Q: What does PET-OMat-S (machine-learned potential) give for Al4Pt2RhAg (P4mm)?
A: The Voigt–Reuss–Hill shear modulus is 32.24 GPa, the aggregate Young's modulus Y (VRH) is 90.10 GPa, the elastic tensor component C11 is 165.3 GPa, the elastic tensor component C12 is 156.7 GPa, the elastic tensor component C13 is 125.6 GPa and the elastic tensor component C33 is 172.0 GPa.

Q: What does MACE-MPA-0 (machine-learned potential) give for Ti2MgC (P63/mmc)?
A: The Voigt–Reuss–Hill shear modulus is 50.48 GPa, the aggregate Young's modulus Y (VRH) is 132.5 GPa, the elastic tensor component C11 is 207.7 GPa, the elastic tensor component C12 is 107.0 GPa, the elastic tensor component C13 is 65.93 GPa and the elastic tensor component C33 is 178.5 GPa.

Q: What does SevenNet-l3i5 (machine-learned potential) give for PdPtNiHf (Pmmm)?
A: The Voigt–Reuss–Hill shear modulus is 62.17 GPa, the aggregate Young's modulus Y (VRH) is 168.1 GPa, the isotropic Poisson ratio (VRH) is 0.352, the v_L (polycrystal) is 4.316 km/s, the polycrystalline transverse sound velocity is 2.064 km/s and the Θ_D (elastic) is 278.2 K.

Task: estimate the MACE-MPA-0 (machine-learned potential) result for Ni2CuSc3 (P4/mmm).
Answer: Voigt–Reuss–Hill shear modulus 45.01 GPa, aggregate Young's modulus Y (VRH) 117.3 GPa, elastic tensor component C11 162.5 GPa, elastic tensor component C12 66.49 GPa, elastic tensor component C13 66.25 GPa and elastic tensor component C33 172.2 GPa

Task: estimate the DFT (PBEsol) result for In2Y2Se (R-3m).
Answer: Voigt–Reuss–Hill shear modulus 35.83 GPa, aggregate Young's modulus Y (VRH) 91.35 GPa, elastic tensor component C11 136.3 GPa, elastic tensor component C12 48.47 GPa, elastic tensor component C13 48.94 GPa and elastic tensor component C33 72.93 GPa

Task: estimate the MACE-MPA-0 (machine-learned potential) result for AlAuLa (C2/m).
Answer: Voigt–Reuss–Hill shear modulus 16.37 GPa, aggregate Young's modulus Y (VRH) 43.54 GPa, isotropic Poisson ratio (VRH) 0.330, v_L (polycrystal) 2.846 km/s, polycrystalline transverse sound velocity 1.433 km/s and Θ_D (elastic) 163.2 K

Q: What does DFT (PBEsol) give for Sb2SO6 (C2/c)?
A: The Voigt–Reuss–Hill shear modulus is 20.07 GPa, the aggregate Young's modulus Y (VRH) is 50.76 GPa, the isotropic Poisson ratio (VRH) is 0.264, the v_L (polycrystal) is 3.500 km/s and the polycrystalline transverse sound velocity is 1.981 km/s.

Task: estimate the DFT (PBEsol) result for Rb4HFBr2 (P2/m).
Answer: Voigt–Reuss–Hill shear modulus 7.86 GPa, aggregate Young's modulus Y (VRH) 20.07 GPa, isotropic Poisson ratio (VRH) 0.277, v_L (polycrystal) 2.714 km/s and polycrystalline transverse sound velocity 1.508 km/s

Task: estimate the DFT (PBEsol) result for rhombohedral BiAlO3 (R3c).
Answer: Voigt–Reuss–Hill shear modulus 81.88 GPa, aggregate Young's modulus Y (VRH) 205.9 GPa, elastic tensor component C11 308.5 GPa, elastic tensor component C12 121.9 GPa and elastic tensor component C13 52.44 GPa

Task: estimate the DFT (PBEsol) result for Ge3Sn3S2Se4 (P-3m1).
Answer: Voigt–Reuss–Hill shear modulus 36.17 GPa, aggregate Young's modulus Y (VRH) 90.61 GPa, elastic tensor component C11 102.7 GPa, elastic tensor component C12 26.09 GPa, elastic tensor component C13 50.00 GPa and elastic tensor component C33 93.23 GPa

Q: What does DFT (PBEsol) give for Ga3Al2N3O3 (Pmm2)?
A: The Voigt–Reuss–Hill shear modulus is 50.12 GPa, the aggregate Young's modulus Y (VRH) is 131.8 GPa, the ω_max(Γ) of the simulation cell is 854.3 cm-1, the E_mix (ref. Al5N3O3 and Ga5N3O3, both Pmm2) is 25.08 meV/atom, the isotropic Poisson ratio (VRH) is 0.315 and the v_L (polycrystal) is 6.439 km/s.

Q: What does DFT (PBEsol) give for YBO2S (Cmc21)?
A: The Voigt–Reuss–Hill shear modulus is 18.51 GPa, the aggregate Young's modulus Y (VRH) is 50.76 GPa, the ω_max(Γ) of the simulation cell is 1484 cm-1, the isotropic Poisson ratio (VRH) is 0.371, the v_L (polycrystal) is 5.484 km/s and the polycrystalline transverse sound velocity is 2.485 km/s.